Computed values

formula & space group & system & theory & change in total cell magnetization due to one vacancy [μ_B] \\
\hline
CaVO2 & R-3m & neutral O vacancy & r2SCAN+U & 0.00 \\